DFT results

crystal; space group; case; method; remark; result; experimental value
WMo3N4; P-3m1; C substituting for N (next to 3 Mo and 3 W), 1 in 16; PET-OMat-S (machine-learned potential); -; substitution energy 0.29 eV; -
AlB2-type zirconium boride(11-20); P6/mmm; 4.7 Å slab; GGA-PBEsol; -; work function 4.05 eV; "ZrB2 (P6/mmm): work function 3.67 eV (extrapolated to 0 K; increases linearly with temperature, thermionic emission)"
MoS3TeZr; P3m1; -; LDA; doubtful; density of states within about 0.4 eV of the Fermi level 0.221 states/eV per atom; -
CdHgTe3Zn(010); Imm2; 9.2 Å slab; GGA-PBE; -; surface energy 0.17 J/m2; -
Ca3H2Sn(110); Cmcm; 20.7 Å slab; GGA-PBEsol; -; surface energy 0.89 J/m2; -
TiTa; Cmmm; (100) surface, 6.5 Å film; EAM (force field); -; surface energy 1.93 J/m2; -
CCl2N2Sr2; C2/m; -; GGA-PBEsol; -; formation energy -1.66 eV/atom; -
AgIO4(100); I-42m; 10.4 Å slab; GGA-PBEsol; -; ionization potential 6.78 eV; -